crystal, system, method, remark, result
"Cl-terminated Si(100)-(2×1), one Cl per dimer atom", "etch step (*Si)2SiCl2 + HCl(g) → (*Si)SiCl3 + *SiH (HCl breaking the Si-Si back bond; once the site has reacted with 1 Cl2), 1.18 nm² cell", RPBE//r²SCAN+rVV10, r2SCAN+rVV10 missed its lab check on barriers; includes the strain of a crowded layer, "activation barrier relative to the adsorbed state 1.99 eV; energy of the transition state relative to the isolated reactants 2.07 eV; reverse activation barrier, E_a,rev 2.44 eV; effective barrier, defined as the largest rise from any state to a later state 2.07 eV"
the aqueous cleavage of the Si-Ge bond of SiH(GeH3)F-GeH3 (a cluster model of SiGe) by HF2⁻, "3 further explicit waters, etchant at 1 mol/L, associative path", ωB97M-V/C-PCM//B3LYP-D4, "this method missed its lab check; no saddle was found, so a constrained structure stands in for it", activation free energy from the separated reactants to the first transition state (Si–F bond formation) at 25 °C 45.3 kJ/mol; ΔG(isolated reactants → transition state 2) for cleavage of the Si–Ge bond at 25 °C 49.7 kJ/mol